We ran PET-OMat-S (machine-learned potential) on Cr substituting for Mo in WMoS4 [P-6m2] (1 in 4) (remark: doubtful: it includes the strain energy of another functional's geometry) and found that its substitution energy E_sub is 0.7 eV. When Zn on the In site (Zn(In)) (site 3 of 3) in trigonal GaInP₂ [P3m1] (1 in every 9 substituted) is calculated with DFT (PBE), the substitution energy E_sub is 0.3 eV.